Simulation summary

Q: What does r2SCAN give for PbCd(BO3)2 [R-3]?
A: The electronic contribution to the dielectric constant from r2SCAN is 3.95.

Task: estimate the r2SCAN result for Zn4S3 [P-43m].
Answer: electronic contribution to the dielectric constant from r2SCAN 10.18

Task: estimate the r2SCAN result for YBi3(AsO4)4 [P-4m2].
Answer: electronic contribution to the dielectric constant from r2SCAN 4.14

Q: What does r2SCAN give for Cu5In2Al3O10 [P-1]?
A: The electronic contribution to the dielectric constant from r2SCAN is 5.10.

Q: What does r2SCAN give for Bi(IO3)2Br [C2]?
A: The electronic contribution to the dielectric constant from r2SCAN is 4.77.

Task: estimate the r2SCAN result for CsGaCl4 [Pnma].
Answer: electronic contribution to the dielectric constant from r2SCAN 2.48

Q: What does r2SCAN give for beta-vanadyl phosphate?
A: The electronic contribution to the dielectric constant from r2SCAN is 4.12.

Q: What does r2SCAN give for matlockite-type strontium fluoroiodide?
A: The electronic contribution to the dielectric constant from r2SCAN is 3.23.

Q: What does r2SCAN give for PbMg2I6 [P-3m1]?
A: The electronic contribution to the dielectric constant from r2SCAN is 4.58.

Task: estimate the r2SCAN result for Rb3TlCl4 [Im-3m].
Answer: electronic contribution to the dielectric constant from r2SCAN 3.17

Q: What does r2SCAN give for cesium ditungstate [C2/c]?
A: The electronic contribution to the dielectric constant from r2SCAN is 2.60.

Task: estimate the r2SCAN result for CsYHgSe3 [Cmcm].
Answer: electronic contribution to the dielectric constant from r2SCAN 5.62

Task: estimate the r2SCAN result for Li2PbZnO4 [I-4].
Answer: electronic contribution to the dielectric constant from r2SCAN 4.39

Task: estimate the r2SCAN result for CdGa2Se2S2 [C2].
Answer: electronic contribution to the dielectric constant from r2SCAN 6.10

Q: What does r2SCAN give for sodium selenate [Fddd]?
A: The electronic contribution to the dielectric constant from r2SCAN is 2.39.

Q: What does r2SCAN give for barium carbonate [Pmmn]?
A: The electronic contribution to the dielectric constant from r2SCAN is 3.06.

Q: What does r2SCAN give for TlPb2Cl7 [C2/m]?
A: The electronic contribution to the dielectric constant from r2SCAN is 4.31.

Q: What does r2SCAN give for CuPO4 [C2/c]?
A: The electronic contribution to the dielectric constant from r2SCAN is 5.54.

Q: What does r2SCAN give for normal spinel lithium tetrachlorozincate?
A: The electronic contribution to the dielectric constant from r2SCAN is 2.97.

Q: What does r2SCAN give for CsBi2F7 [Cmmm]?
A: The electronic contribution to the dielectric constant from r2SCAN is 2.72.

Q: What does r2SCAN give for ZnBeS2 [P-4m2]?
A: The electronic contribution to the dielectric constant from r2SCAN is 5.20.

Task: estimate the r2SCAN result for Rb3BrCl2 [P4/mmm].
Answer: electronic contribution to the dielectric constant from r2SCAN 2.66

Task: estimate the r2SCAN result for matlockite-type lead fluorobromide.
Answer: electronic contribution to the dielectric constant from r2SCAN 4.82

Q: What does r2SCAN give for CdGeI [P-3m1]?
A: The electronic contribution to the dielectric constant from r2SCAN is 8.23.

Task: estimate the r2SCAN result for 4H-PbI2 [P63mc].
Answer: electronic contribution to the dielectric constant from r2SCAN 5.60
Measurements on PbI2 (2H, P-3m1) find an electronic permittivity of 6.1 (in the basal plane).

Q: What does r2SCAN give for CsAuH2 [P4/mmm]?
A: The electronic contribution to the dielectric constant from r2SCAN is 3.56.

Task: estimate the r2SCAN result for magnesium oxide.
Answer: electronic contribution to the dielectric constant from r2SCAN 2.99
Experimentally, it has an electronic permittivity of 3.01 (single crystal, two-oscillator Lorentz fit, IR reflectance dispersion analysis).

Q: What does r2SCAN give for yttrium oxysulfate [C2/c]?
A: The electronic contribution to the dielectric constant from r2SCAN is 3.51.

Q: What does r2SCAN give for Ba2ZnAsN [P21/m]?
A: The electronic contribution to the dielectric constant from r2SCAN is 8.22.

Task: estimate the r2SCAN result for B4O5S [P-1].
Answer: electronic contribution to the dielectric constant from r2SCAN 2.67

Q: What does r2SCAN give for CaYSi4N7 [P63]?
A: The electronic contribution to the dielectric constant from r2SCAN is 4.71.

Q: What does r2SCAN give for KLiZnO2 [C2/m]?
A: The electronic contribution to the dielectric constant from r2SCAN is 3.19.